Relaxed structures from a DFT study of interstitial Pd in Bi3SbTe6 (R-3m)

They can include metastable forms and reference structures, such as a clean host or a free molecule. Learned potentials proposed many of the starting structures, and made any amorphous part.

A periodic cell (Bi36PdSb12Te72), relaxed in r2SCAN+rVV10:
121
Lattice="-4.3691 -12.6126 10.4233 -13.1074 2.5225 10.4233 -13.1074 -2.5225 -10.4233" pbc="T T T"
Te -13.098 -2.518 -10.385
Te -15.363 -3.819 -6.637
Te -13.106 -2.522 -3.791
Te -15.338 -6.276 -3.721
Te -17.469 -2.582 -3.725
Te -8.748 -2.567 -3.714
Bi -15.307 -8.839 -2.001
Sb -17.48 -5.053 -1.993
Sb -8.749 -5.051 -2.019
Bi -13.127 -5.034 -2.009
Bi -19.666 -1.269 -2.01
Bi -15.294 -1.269 -2.013
Bi -10.966 -1.255 -2.011
Bi -6.581 -1.255 -1.981
Te -19.662 -11.35 0.034
Te -15.287 -11.35 0.036
Te -21.847 -7.568 0.032
Te -17.478 -7.57 0.033
Te -13.104 -7.566 0.039
Te -8.731 -7.56 0.028
Te -24.045 -3.795 0.025
Te -19.65 -3.783 0.026
Te -15.305 -3.779 0.031
Te -10.912 -3.779 0.028
Te -6.556 -3.786 0.031
Te -17.476 -0.002 0.021
Te -8.746 0.004 0.037
Te -4.369 0.005 0.038
Sb -21.893 -2.549 1.945
Sb -13.046 -2.546 1.95
Sb -4.363 -2.513 2.048
Bi -19.664 -13.858 2.082
Bi -15.261 -13.864 2.09
Bi -21.838 -10.094 2.078
Sb -17.467 -10.083 2.055
Bi -13.1 -10.098 2.082
Bi -24.043 -6.317 2.078
Bi -19.648 -6.289 2.076
Bi -15.3 -6.29 2.081
Bi -10.908 -6.296 2.082
Bi -6.548 -6.284 2.088
Bi -26.226 -2.532 2.082
Bi -8.717 -2.523 2.089
Bi -17.477 -2.486 2.164
Te -21.868 -4.98 3.749
Te -17.477 -12.555 3.787
Te -24.096 -8.873 3.788
Te -19.612 -8.86 3.783
Te -15.358 -8.863 3.784
Te -10.861 -8.858 3.764
Te -6.637 -8.862 3.763
Te -13.105 -4.977 3.759
Te -4.369 -4.979 3.789
Te -15.142 -1.37 3.845
Te -23.977 -1.314 3.755
Te -10.992 -1.314 3.763
Te -6.495 -1.292 3.794
Te -21.849 -12.612 3.854
Te -13.112 -12.612 3.872
Te -26.222 -5.051 3.852
Te -17.488 -5.052 3.866
Te -8.738 -5.042 3.855
Te -19.844 -1.364 3.854
Pd -17.487 -0.014 3.963
Te -21.844 -7.573 6.632
Te -13.103 -7.567 6.635
Te -4.361 -7.561 6.639
Te -8.728 0.003 6.631
Te -24.078 -11.318 6.699
Te -19.597 -11.318 6.697
Te -15.35 -11.307 6.702
Te -10.87 -11.31 6.713
Te -6.599 -11.312 6.714
Te -26.212 -7.624 6.704
Te -17.471 -7.636 6.698
Te -8.731 -7.63 6.705
Te -23.971 -3.752 6.709
Te -19.715 -3.771 6.709
Te -15.236 -3.761 6.705
Te -10.972 -3.746 6.699
Te -6.484 -3.749 6.7
Te -13.09 -0.055 6.716
Te -17.469 0.001 6.707
Sb -26.219 -10.093 8.429
Bi -21.85 -10.095 8.409
Sb -17.494 -10.099 8.432
Bi -13.121 -10.077 8.414
Sb -8.747 -10.094 8.439
Bi -4.368 -10.077 8.41
Bi -19.678 -6.35 8.411
Bi -24.028 -6.334 8.414
Bi -15.288 -6.332 8.411
Bi -10.936 -6.313 8.408
Bi -6.549 -6.316 8.411
Bi -17.489 -2.555 8.439
Sb -13.122 -2.539 8.419
Bi -8.727 -2.511 8.405
Bi -15.271 1.268 8.448
Bi -10.892 1.262 8.412
Te -26.197 -12.601 10.455
Te -17.496 -12.6 10.462
Te -19.663 -8.851 10.465
Te -24.03 -8.843 10.455
Te -15.301 -8.833 10.464
Te -10.923 -8.828 10.456
Te -17.48 -5.058 10.458
Te -13.113 -5.052 10.451
Te -15.296 -1.268 10.456
Sb -21.839 -7.5 12.375
Bi -15.311 -11.343 12.515
Bi -10.907 -11.336 12.503
Bi -17.482 -7.588 12.517
Sb -13.106 -7.567 12.477
Bi -15.277 -3.78 12.502
Bi -23.998 -11.366 12.586
Bi -19.694 -11.369 12.582
Te -13.116 -10.031 14.211
Te -15.242 -6.345 14.213
Te -17.486 -10.098 14.297
Te -21.865 -9.912 14.267
Te -15.223 -8.788 17.124

A periodic cell (Bi18PdSb6Te36), relaxed in r2SCAN+rVV10 with forces of up to 0.17 eV/Å left:
61
Lattice="-4.3691 -2.5225 -10.4233 8.7383 5.045 -10.4233 0 -15.1351 0" pbc="T T T"
Bi 4.361 -0.058 -18.828
Sb 4.172 -7.725 -18.703
Te 2.143 1.181 -17.113
Te 4.376 -10.165 -17.024
Te 2.157 -6.326 -17.021
Te 4.33 -2.531 -16.992
Te 0.044 -12.729 -14.216
Te 2.237 -8.844 -14.197
Te 6.49 -8.842 -14.203
Te 4.369 -5.16 -14.198
Te 0.003 -5.081 -14.234
Te 2.167 -1.289 -14.216
Te 6.635 -1.272 -14.192
Te 4.377 2.477 -14.235
Bi -2.177 -11.395 -12.54
Bi 2.197 -11.395 -12.472
Bi 0.009 -7.607 -12.479
Sb 4.385 -7.604 -12.467
Bi -2.162 -3.823 -12.472
Bi 2.198 -3.828 -12.486
Bi 6.578 -3.826 -12.491
Sb 0.05 -0.043 -12.491
Bi 4.385 -0.031 -12.479
Bi 6.56 3.746 -12.488
Te -2.113 -14.021 -10.519
Te 6.546 -6.356 -10.45
Te 8.697 -2.46 -10.509
Te 0.002 -10.137 -10.423
Te 4.379 -10.124 -10.43
Te -2.169 -6.335 -10.445
Te 2.199 -6.348 -10.433
Te -4.36 -2.557 -10.429
Te 0.01 -2.558 -10.438
Te 4.385 -2.563 -10.43
Te 2.205 1.222 -10.444
Te 6.567 1.22 -10.442
Pd -2.457 -11.583 -9.34
Bi 2.184 -8.874 -8.38
Bi 6.526 -8.894 -8.388
Sb -0.005 -5.094 -8.431
Bi 4.334 -5.101 -8.389
Bi -2.178 -1.335 -8.372
Bi 2.171 -1.309 -8.395
Bi 6.536 -1.285 -8.368
Sb 4.372 2.478 -8.426
Bi 0.04 -12.717 -8.288
Bi -2.215 -8.82 -8.287
Te -2.115 -3.875 -6.685
Te 2.128 -3.849 -6.69
Te 4.366 0.039 -6.681
Te -2.207 -11.406 -6.573
Te 2.304 -11.406 -6.647
Te 4.369 -7.611 -6.619
Te 0.049 -7.506 -6.647
Te 0.007 -0.101 -6.565
Te 0.005 -10.129 -3.853
Te 2.149 -6.286 -3.799
Te 0.006 -2.595 -3.789
Te 2.255 1.264 -3.769
Bi 0.012 -12.639 -2.075
Sb 0.033 -5.054 -2.067

A periodic cell (Bi36PdSb12Te72, charge +1, atomic moments summing to 0.7 μB), relaxed in r2SCAN+rVV10:
121
Lattice="-4.3691 -12.6126 10.4233 -13.1074 2.5225 10.4233 -13.1074 -2.5225 -10.4233" pbc="T T T"
Te -13.102 -2.518 -10.412
Te -15.356 -3.825 -6.674
Te -15.345 -6.267 -3.76
Te -17.467 -2.583 -3.75
Te -8.729 -2.581 -3.766
Te -13.106 -2.518 -3.826
Bi -15.305 -8.835 -2.062
Bi -13.114 -5.035 -2.061
Bi -10.939 -1.274 -2.065
Bi -6.549 -1.278 -2.052
Sb -8.74 -5.053 -2.046
Sb -17.471 -5.04 -2.013
Bi -19.675 -1.271 -2.042
Bi -15.29 -1.276 -2.044
Te -19.665 -11.349 0.014
Te -15.273 -11.334 0.02
Te -21.836 -7.565 0.033
Te -17.476 -7.569 0.005
Te -13.108 -7.565 -0.019
Te -24.027 -3.791 0.013
Te -19.676 -3.798 -0.011
Te -15.281 -3.783 -0.002
Te -10.918 -3.767 -0.023
Te -6.554 -3.784 -0.004
Te -21.844 -0.002 0.005
Te -17.477 -0.003 0.001
Te -13.102 -0.014 0.021
Te -8.737 -0.002 0.007
Bi -15.273 -13.862 2.05
Sb -17.477 -10.095 2.027
Bi -13.122 -10.082 2.041
Bi -15.288 -6.32 2.04
Bi -10.884 -6.281 1.951
Bi -6.541 -6.305 2.019
Sb -21.838 -2.516 2.025
Bi -17.458 -2.528 2.049
Sb -13.07 -2.482 2.003
Bi -8.732 -2.509 2.018
Sb -4.362 -2.517 2.028
Bi -19.658 -13.857 2.054
Bi -21.832 -10.1 2.071
Bi -24.032 -6.288 2.07
Bi -19.64 -6.294 2.074
Bi -26.195 -2.528 2.054
Te -19.716 -1.292 3.747
Te -21.843 -12.617 3.84
Te -17.48 -12.555 3.764
Te -13.107 -12.595 3.815
Te -24.092 -8.865 3.769
Te -19.604 -8.865 3.77
Te -15.359 -8.869 3.751
Te -6.612 -8.859 3.753
Te -10.865 -8.782 3.774
Te -17.46 -5.052 3.82
Te -8.758 -5.055 3.8
Te -26.217 -5.041 3.84
Te -21.845 -4.984 3.768
Te -13.047 -5.02 3.769
Te -4.386 -4.98 3.753
Te -23.973 -1.292 3.757
Te -15.228 -1.307 3.752
Te -10.98 -1.3 3.755
Te -6.502 -1.314 3.754
Pd -10.92 -6.316 5.199
Te -21.839 -7.572 6.597
Te -13.078 -7.556 6.639
Te -4.382 -7.559 6.614
Te -17.47 0.001 6.604
Te -8.733 -0.014 6.614
Te -24.08 -11.318 6.673
Te -19.589 -11.31 6.682
Te -15.338 -11.3 6.682
Te -10.865 -11.313 6.681
Te -6.612 -11.309 6.688
Te -26.208 -7.631 6.668
Te -17.457 -7.635 6.679
Te -8.799 -7.592 6.662
Te -15.232 -3.756 6.681
Te -10.979 -3.832 6.654
Te -23.964 -3.748 6.66
Te -19.707 -3.749 6.652
Te -6.476 -3.741 6.684
Te -13.1 -0.079 6.688
Sb -26.216 -10.099 8.409
Bi -21.858 -10.086 8.379
Sb -17.476 -10.094 8.403
Bi -13.112 -10.102 8.417
Sb -8.772 -10.127 8.428
Bi -4.384 -10.082 8.385
Bi -24.023 -6.324 8.363
Bi -19.675 -6.317 8.357
Bi -15.299 -6.311 8.412
Bi -6.553 -6.292 8.389
Bi -17.488 -2.517 8.37
Sb -13.153 -2.539 8.424
Bi -8.722 -2.529 8.387
Bi -15.302 1.248 8.374
Bi -10.914 1.24 8.392
Bi -10.953 -6.327 8.5
Te -8.737 -12.598 10.415
Te -24.026 -8.821 10.42
Te -19.673 -8.817 10.449
Te -15.292 -8.831 10.438
Te -21.826 -5.052 10.4
Te -17.475 -5.047 10.429
Te -15.275 -1.272 10.412
Te -10.922 -8.85 10.458
Te -13.123 -5.039 10.456
Sb -21.792 -7.554 12.428
Bi -24.034 -11.33 12.465
Bi -19.647 -11.341 12.485
Bi -15.293 -11.334 12.489
Bi -10.901 -11.343 12.504
Bi -17.46 -7.574 12.49
Sb -13.104 -7.564 12.479
Bi -15.273 -3.771 12.503
Te -21.847 -10.012 14.17
Te -13.112 -10.034 14.202
Te -15.239 -6.339 14.203
Te -17.48 -10.092 14.256
Te -15.232 -8.797 17.112

A periodic cell (Bi18PdSb6Te36, charge +1, atomic moments summing to 0.7 μB), relaxed in r2SCAN+rVV10 with forces of up to 0.11 eV/Å left:
61
Lattice="-4.3691 -2.5225 -10.4233 8.7383 5.045 -10.4233 0 -15.1351 0" pbc="T T T"
Sb 4.37 -7.569 -18.786
Bi 4.397 -0.026 -18.787
Te 4.375 -10.029 -17.105
Te 2.243 -6.327 -17.105
Te 2.146 1.224 -17.085
Te 4.38 -2.533 -17.016
Pd 0.032 -10.118 -14.407
Te 0.02 -5.04 -14.253
Te 4.385 2.533 -14.266
Te 0.013 -12.812 -14.235
Te 2.353 -8.716 -14.21
Te 2.122 -1.252 -14.151
Te 6.5 -8.758 -14.139
Te 4.412 -5.129 -14.136
Te 6.633 -1.201 -14.14
Bi -2.141 -11.336 -12.556
Bi 2.18 -11.317 -12.556
Bi 6.548 -11.32 -12.478
Bi 0.026 -7.576 -12.517
Bi -2.159 -3.815 -12.492
Bi 2.215 -3.81 -12.471
Bi 6.609 -3.759 -12.469
Bi 4.357 0.033 -12.492
Sb 4.464 -7.516 -12.303
Sb 0.03 -0.084 -12.31
Te -2.164 -13.866 -10.411
Te -4.336 -10.081 -10.416
Te 0.008 -10.094 -10.42
Te 4.365 -10.101 -10.408
Te -2.167 -6.298 -10.406
Te 2.178 -6.311 -10.403
Te 6.584 -6.293 -10.414
Te -4.35 -2.523 -10.421
Te 0.015 -2.53 -10.418
Te 4.385 -2.512 -10.421
Te 2.207 1.265 -10.409
Te 6.565 1.271 -10.425
Bi -2.165 -16.383 -8.382
Bi -0.01 -12.633 -8.38
Bi 2.158 -8.851 -8.396
Bi 6.582 -8.878 -8.423
Bi -2.196 -8.837 -8.374
Bi 4.345 -4.997 -8.412
Bi 6.582 -1.255 -8.387
Bi 2.176 -1.223 -8.375
Sb -0.003 -5.057 -8.335
Sb 4.359 2.517 -8.345
Te -2.231 -11.386 -6.656
Te 2.248 -11.394 -6.651
Te 4.374 -7.569 -6.678
Te 2.137 -3.799 -6.66
Te 4.392 0.067 -6.656
Te -0.001 -15.128 -6.594
Te 0.008 -7.499 -6.643
Te -2.112 -3.805 -6.65
Te 0.016 -10.088 -3.835
Te 2.06 -6.214 -3.798
Te -0.013 -2.588 -3.734
Te 2.281 1.289 -3.716
Bi 0.049 -12.59 -2.047
Sb -0.049 -4.985 -1.896

A periodic cell (Bi18PdSb6Te36, charge +2), relaxed in HSE06:
61
Lattice="-4.3691 -2.5225 -10.4233 8.7383 5.045 -10.4233 0 -15.1351 0" pbc="T T T"
Sb 4.352 -7.552 -18.773
Bi 4.392 -0.058 -18.824
Te 4.351 -10.015 -17.1
Te 2.237 -6.308 -17.12
Te 4.374 -2.529 -17.083
Te 2.009 1.159 -17.111
Te 2.248 -8.801 -14.174
Te 6.501 -8.773 -14.172
Te 0.005 -5.055 -14.191
Te 4.345 -5.091 -14.152
Te 6.607 -1.218 -14.176
Te 4.387 2.533 -14.218
Te 0.008 -12.725 -14.11
Te 2.089 -1.197 -14.112
Bi 2.236 -11.343 -12.462
Bi 6.579 -11.334 -12.494
Bi 0.025 -7.581 -12.486
Sb 4.367 -7.547 -12.494
Bi -2.144 -3.832 -12.45
Bi 6.556 -3.755 -12.489
Bi 4.4 0.042 -12.463
Bi -2.209 -11.35 -12.42
Bi 2.172 -3.805 -12.422
Sb 0.024 0.014 -12.293
Te -2.208 -13.876 -10.4
Te 0.008 -10.102 -10.425
Te 4.385 -10.068 -10.448
Te -2.196 -6.286 -10.425
Te 2.185 -6.306 -10.425
Te 6.567 -6.325 -10.425
Te -0.013 -2.542 -10.4
Te 4.363 -2.508 -10.426
Te 2.185 1.261 -10.425
Te 6.579 1.265 -10.45
Sb 4.346 2.51 -8.544
Bi -0.031 -12.654 -8.387
Bi -2.187 -8.857 -8.363
Bi 2.199 -8.806 -8.431
Bi 6.514 -8.78 -8.401
Sb 0.003 -5.067 -8.352
Bi 4.345 -5.031 -8.365
Bi -2.208 -1.276 -8.355
Bi 2.134 -1.269 -8.388
Bi 6.58 -1.261 -8.433
Te -2.237 -11.392 -6.672
Te 2.278 -11.412 -6.735
Te 4.366 -7.557 -6.66
Te 0.027 -7.521 -6.698
Te -2.13 -3.837 -6.676
Te 2.123 -3.81 -6.675
Te 4.365 0.111 -6.736
Te -0.016 -0.011 -6.631
Pd 4.368 2.522 -5.216
Te -0.004 -10.082 -3.767
Te 2.134 -6.304 -3.73
Te 0.019 -2.596 -3.749
Te 2.364 1.364 -3.738
Sb 0.017 -5.059 -2.073
Bi -0.02 -12.554 -2.028
Te 0.001 -7.567 -0.002
Te 0.002 0.001 -0.002

A periodic cell (Bi18PdSb6Te36, charge +1, net moment 1 μB), relaxed in HSE06:
61
Lattice="-4.3691 -2.5225 -10.4233 8.7383 5.045 -10.4233 0 -15.1351 0" pbc="T T T"
Sb 4.354 -7.569 -18.792
Bi 4.378 -0.052 -18.829
Te 2.062 -13.943 -17.128
Te 4.354 -10.021 -17.113
Te 2.245 -6.328 -17.129
Te 4.372 -2.534 -17.078
Te 4.38 -12.604 -14.215
Te 2.245 -8.8 -14.164
Te 6.502 -8.782 -14.16
Te 0.009 -5.052 -14.194
Te 6.609 -1.224 -14.165
Te -0.008 -12.711 -14.131
Te 4.359 -5.107 -14.145
Te 2.094 -1.22 -14.131
Bi 2.222 -11.349 -12.464
Bi 0.025 -7.566 -12.476
Sb 4.379 -7.554 -12.478
Bi 6.567 -3.763 -12.477
Bi 4.391 0.033 -12.466
Bi 6.571 3.794 -12.484
Bi -2.205 -11.343 -12.426
Bi -2.142 -3.817 -12.443
Bi 2.182 -3.806 -12.427
Sb 0.01 -15.127 -12.337
Te -2.19 -13.875 -10.41
Te 0.005 -10.099 -10.424
Te 4.374 -10.084 -10.439
Te -2.189 -6.296 -10.424
Te 2.185 -6.306 -10.425
Te 6.56 -6.315 -10.425
Te -0.003 -2.527 -10.409
Te 4.365 -2.513 -10.425
Te 2.185 1.262 -10.424
Te 6.561 1.264 -10.439
Sb 4.36 2.516 -8.506
Bi -0.021 -12.644 -8.384
Bi -2.197 -8.848 -8.373
Bi 2.189 -8.805 -8.424
Bi 6.512 -8.794 -8.408
Sb -0.009 -5.057 -8.37
Bi 4.345 -5.046 -8.374
Bi -2.2 -1.27 -8.365
Bi 2.148 -1.264 -8.385
Bi 6.576 -1.268 -8.425
Te -2.239 -11.387 -6.684
Te 2.275 -11.391 -6.717
Te 4.361 -7.559 -6.655
Te 0.011 -7.505 -6.705
Te -2.132 -3.829 -6.689
Te 2.125 -3.811 -6.685
Te 4.379 0.097 -6.717
Te -0.009 -0.007 -6.634
Pd 4.369 2.522 -5.215
Te -0.002 -10.077 -3.772
Te 2.125 -6.283 -3.721
Te 0.016 -2.59 -3.737
Te 2.309 1.332 -3.72
Sb 0.016 -5.042 -2.055
Bi -0.007 -12.56 -2.021
Te 0.001 -7.567 -0.002
Te 0.001 0.001 -0.002

A periodic cell (Bi18PdSb6Te36), relaxed in HSE06:
61
Lattice="-4.3691 -2.5225 -10.4233 8.7383 5.045 -10.4233 0 -15.1351 0" pbc="T T T"
Sb 4.363 -7.585 -18.825
Bi 4.362 -0.04 -18.83
Te 4.367 -10.02 -17.132
Te 2.256 -6.348 -17.136
Te 4.364 -2.533 -17.067
Te 2.117 1.22 -17.117
Te -0.027 -12.704 -14.171
Te 0.013 -5.047 -14.209
Te 2.093 -1.235 -14.171
Te 6.605 -1.221 -14.15
Te 4.379 2.527 -14.2
Te 2.246 -8.802 -14.149
Te 6.499 -8.791 -14.14
Te 4.372 -5.126 -14.139
Bi 2.207 -11.354 -12.458
Bi 6.558 -11.347 -12.456
Bi 0.013 -7.552 -12.471
Bi 6.573 -3.78 -12.472
Bi 4.375 0.021 -12.459
Bi -2.202 -11.33 -12.438
Sb 4.39 -7.574 -12.443
Bi -2.148 -3.797 -12.445
Bi 2.195 -3.81 -12.441
Sb 0.006 0.005 -12.425
Te -2.174 -13.867 -10.421
Te 0.002 -10.091 -10.425
Te 4.361 -10.091 -10.429
Te -2.186 -6.303 -10.427
Te 2.186 -6.306 -10.425
Te 6.557 -6.309 -10.424
Te 0.011 -2.517 -10.421
Te 4.368 -2.52 -10.426
Te 2.187 1.264 -10.421
Te 6.545 1.256 -10.428
Bi -0.007 -12.633 -8.389
Bi -2.205 -8.833 -8.379
Bi 2.176 -8.801 -8.412
Bi 6.517 -8.816 -8.405
Bi 4.356 -5.06 -8.38
Sb -0.02 -5.042 -8.404
Bi -2.189 -1.264 -8.391
Bi 2.162 -1.259 -8.393
Bi 6.574 -1.284 -8.416
Sb 4.365 2.515 -8.401
Te -2.237 -11.388 -6.698
Te 2.273 -11.37 -6.674
Te -0.002 -7.485 -6.713
Te -2.127 -3.819 -6.708
Te 2.124 -3.81 -6.7
Te 4.397 0.083 -6.68
Te 4.357 -7.563 -6.642
Te -0.007 -0.004 -6.649
Pd 4.374 -12.605 -5.229
Te 0.004 -10.081 -3.784
Te 2.267 -13.824 -3.726
Te 2.116 -6.266 -3.716
Te 0.002 -2.591 -3.716
Bi 0.009 -12.575 -2.02
Sb 0.005 -5.027 -2.023
Te 0 -7.567 -0.002
Te 0.001 0.001 -0.001

A periodic cell (Bi18PdSb6Te36, charge +4), relaxed in HSE06:
61
Lattice="-4.3691 -2.5225 -10.4233 8.7383 5.045 -10.4233 0 -15.1351 0" pbc="T T T"
Sb 4.339 -7.543 -18.778
Bi 4.41 -0.039 -18.814
Te 4.327 -10.01 -17.08
Te 2.231 -6.287 -17.146
Te 4.391 -2.53 -17.101
Te 2.039 1.176 -17.148
Te 4.429 2.556 -14.272
Te 2.278 -8.784 -14.173
Te 6.506 -8.753 -14.191
Te -0.004 -5.068 -14.171
Te 6.641 -1.204 -14.174
Te 0.002 -12.8 -14.138
Te 4.333 -5.074 -14.128
Te 2.022 -1.164 -14.139
Bi 2.291 -11.345 -12.502
Bi 0.028 -7.606 -12.456
Sb 4.364 -7.528 -12.492
Bi -2.169 -3.837 -12.46
Bi 6.534 -3.741 -12.456
Bi 4.429 0.088 -12.504
Bi 6.6 3.809 -12.52
Bi -2.232 -11.376 -12.432
Bi 2.142 -3.812 -12.432
Sb 0.009 -15.128 -12.252
Te 4.368 -10.071 -10.499
Te 6.568 1.249 -10.499
Te -2.198 -13.861 -10.351
Te 0.021 -10.125 -10.426
Te -2.182 -6.31 -10.425
Te 2.185 -6.306 -10.425
Te 6.552 -6.302 -10.424
Te 4.349 -2.486 -10.424
Te 2.185 1.262 -10.424
Te 0.003 -2.54 -10.35
Sb 4.361 2.517 -8.592
Bi -2.164 -8.869 -8.393
Bi 2.23 -8.799 -8.419
Bi 6.54 -8.775 -8.39
Sb 0.005 -5.084 -8.355
Bi 4.342 -5.005 -8.394
Bi 6.603 -1.237 -8.419
Bi -2.229 -16.419 -8.33
Bi -0.058 -12.7 -8.346
Bi 2.081 -1.267 -8.346
Te -2.27 -11.406 -6.674
Te 2.346 -11.448 -6.71
Te 0.038 -7.539 -6.721
Te 4.375 -7.543 -6.679
Te -2.135 -3.856 -6.658
Te 2.091 -3.828 -6.676
Te 4.369 0.188 -6.709
Te -0.058 -0.034 -6.577
Pd 4.369 2.523 -5.212
Te 0.042 -2.602 -3.77
Te -0.022 -10.082 -3.75
Te 2.14 -6.325 -3.704
Te 2.333 1.346 -3.7
Sb 0.032 -5.068 -2.07
Bi -0.037 -12.572 -2.036
Te 0.001 -7.567 -0.001
Te 0.001 0 -0.002

A periodic cell (Bi18PdSb6Te36, charge +3, net moment 1 μB), relaxed in HSE06:
61
Lattice="-4.3691 -2.5225 -10.4233 8.7383 5.045 -10.4233 0 -15.1351 0" pbc="T T T"
Sb 4.342 -7.544 -18.772
Bi 4.405 -0.049 -18.822
Te 2.025 -13.964 -17.146
Te 4.339 -10.014 -17.091
Te 2.237 -6.297 -17.126
Te 4.382 -2.527 -17.09
Te 2.261 -8.793 -14.175
Te 6.504 -8.764 -14.181
Te -0.002 -5.058 -14.182
Te 6.624 -1.214 -14.177
Te 4.408 2.546 -14.246
Te 0.009 -12.77 -14.118
Te 4.338 -5.083 -14.149
Te 2.053 -1.175 -14.118
Bi 2.271 -11.339 -12.476
Bi 0.025 -7.593 -12.472
Sb 4.363 -7.53 -12.499
Bi 6.543 -3.75 -12.473
Bi 4.424 0.07 -12.477
Bi 6.592 3.805 -12.509
Bi -2.224 -11.364 -12.426
Bi -2.159 -3.84 -12.45
Bi 2.156 -3.813 -12.427
Sb 0.012 0.008 -12.259
Te 4.376 -10.07 -10.476
Te 6.573 1.259 -10.474
Te -2.203 -13.87 -10.375
Te 0.015 -10.116 -10.424
Te -2.186 -6.301 -10.425
Te 2.186 -6.306 -10.425
Te 6.557 -6.31 -10.425
Te -0.005 -2.542 -10.374
Te 4.355 -2.495 -10.425
Te 2.185 1.261 -10.424
Sb 4.358 2.515 -8.587
Bi -0.053 -12.681 -8.372
Bi -2.173 -8.861 -8.377
Bi 2.215 -8.798 -8.423
Bi 6.53 -8.772 -8.401
Bi 4.346 -5.019 -8.378
Bi 2.1 -1.273 -8.373
Bi 6.596 -1.248 -8.425
Sb 0.008 -5.081 -8.348
Bi -2.22 -1.281 -8.341
Te -2.254 -11.398 -6.672
Te 2.317 -11.436 -6.73
Te 4.372 -7.554 -6.668
Te 0.033 -7.528 -6.7
Te -2.134 -3.847 -6.669
Te 2.11 -3.819 -6.673
Te 4.361 0.157 -6.731
Te -0.037 -0.022 -6.603
Pd 4.369 2.523 -5.213
Te -0.011 -10.084 -3.76
Te 0.033 -2.598 -3.758
Te 2.134 -6.314 -3.724
Te 2.346 1.353 -3.703
Sb 0.027 -5.068 -2.076
Bi -0.035 -12.563 -2.028
Te 0.001 -7.567 -0.002
Te 0.001 0.001 -0.002

A periodic cell (Bi18PdSb6Te36, charge +2, net moment 2 μB), relaxed in HSE06:
61
Lattice="-4.3691 -2.5225 -10.4233 8.7383 5.045 -10.4233 0 -15.1351 0" pbc="T T T"
Sb 4.344 -7.559 -18.789
Bi 4.397 -0.045 -18.83
Te 2.078 -13.934 -17.163
Te 4.344 -10.02 -17.105
Te 2.242 -6.316 -17.131
Te 4.38 -2.53 -17.085
Te 4.401 -12.592 -14.24
Te 2.257 -8.793 -14.164
Te 6.507 -8.771 -14.167
Te 0.002 -5.057 -14.188
Te 6.621 -1.217 -14.165
Te -0.002 -12.753 -14.136
Te 4.351 -5.098 -14.142
Te 2.06 -1.193 -14.136
Bi 2.264 -11.343 -12.472
Bi 0.026 -7.581 -12.464
Sb 4.375 -7.541 -12.481
Bi 6.554 -3.755 -12.465
Bi 4.417 0.066 -12.473
Bi 6.584 3.801 -12.497
Bi -2.223 -11.355 -12.434
Bi -2.158 -3.831 -12.443
Bi 2.164 -3.816 -12.435
Sb 0.004 -15.131 -12.3
Te 4.367 -10.082 -10.468
Te 6.558 1.256 -10.467
Te -2.188 -13.867 -10.382
Te 0.012 -10.111 -10.425
Te -2.182 -6.31 -10.425
Te 2.185 -6.306 -10.425
Te 6.552 -6.301 -10.425
Te 0.004 -2.529 -10.381
Te 4.358 -2.501 -10.425
Te 2.185 1.262 -10.424
Sb 4.367 2.52 -8.543
Bi -0.046 -12.677 -8.376
Bi -2.184 -8.856 -8.385
Bi 2.207 -8.795 -8.416
Bi 6.528 -8.78 -8.408
Sb -0.005 -5.071 -8.367
Bi 4.345 -5.031 -8.386
Bi -2.212 -1.277 -8.353
Bi 2.106 -1.269 -8.377
Bi 6.594 -1.257 -8.417
Te -2.251 -11.394 -6.684
Te 2.309 -11.418 -6.712
Te 4.368 -7.554 -6.662
Te 0.019 -7.513 -6.707
Te -2.136 -3.84 -6.682
Te 2.113 -3.819 -6.685
Te 4.373 0.141 -6.712
Te -0.031 -0.019 -6.61
Pd 4.369 2.523 -5.214
Te -0.009 -10.081 -3.765
Te 2.129 -6.295 -3.718
Te 0.027 -2.592 -3.745
Te 2.294 1.323 -3.685
Sb 0.026 -5.052 -2.059
Bi -0.027 -12.566 -2.02
Te 0.001 -7.567 -0.002
Te 0.001 0.001 -0.002

A periodic cell (Bi18PdSb6Te36, charge +2), relaxed in DD-RSH-CAM:
61
Lattice="-4.3691 -2.5225 -10.4233 8.7383 5.045 -10.4233 0 -15.1351 0" pbc="T T T"
Sb 4.353 -7.549 -18.769
Bi 4.389 -0.055 -18.818
Te 4.35 -10.018 -17.076
Te 2.234 -6.306 -17.091
Te 2.02 1.165 -17.102
Te 4.371 -2.526 -17.049
Te 2.245 -8.802 -14.204
Te 6.504 -8.773 -14.197
Te 0.004 -5.052 -14.224
Te 4.345 -5.088 -14.18
Te 6.604 -1.219 -14.206
Te 4.387 2.533 -14.247
Te 0.007 -12.719 -14.12
Te 2.094 -1.199 -14.122
Bi 2.237 -11.339 -12.468
Bi 6.577 -11.336 -12.502
Bi 0.024 -7.577 -12.495
Sb 4.364 -7.546 -12.498
Bi -2.145 -3.828 -12.457
Bi 6.559 -3.758 -12.499
Bi 4.404 0.041 -12.469
Bi -2.212 -11.349 -12.427
Bi 2.172 -3.808 -12.429
Sb 0.02 0.012 -12.293
Te 6.584 1.265 -10.45
Te -2.212 -13.876 -10.4
Te 0.008 -10.101 -10.425
Te 4.387 -10.065 -10.448
Te -2.191 -6.293 -10.425
Te 2.185 -6.306 -10.425
Te 6.563 -6.317 -10.425
Te -0.016 -2.546 -10.4
Te 4.364 -2.509 -10.425
Te 2.185 1.261 -10.425
Sb 4.35 2.512 -8.544
Bi -0.035 -12.653 -8.38
Bi -2.19 -8.854 -8.353
Bi 2.2 -8.803 -8.423
Bi 6.515 -8.784 -8.394
Bi 4.346 -5.035 -8.355
Bi 2.134 -1.273 -8.382
Bi 6.583 -1.262 -8.425
Sb 0.005 -5.068 -8.348
Bi -2.206 -1.275 -8.347
Te 2.273 -11.41 -6.725
Te 0.026 -7.524 -6.669
Te -2.133 -3.837 -6.652
Te 4.365 0.105 -6.726
Te -2.235 -11.391 -6.642
Te 4.368 -7.56 -6.627
Te 2.125 -3.809 -6.645
Te -0.015 -0.01 -6.602
Pd 4.368 2.522 -5.216
Te -0.001 -10.085 -3.801
Te 2.137 -6.305 -3.758
Te 0.02 -2.594 -3.773
Te 2.353 1.358 -3.746
Sb 0.016 -5.062 -2.077
Bi -0.017 -12.557 -2.034
Te 0.001 -7.567 -0.002
Te 0.002 0.001 -0.002
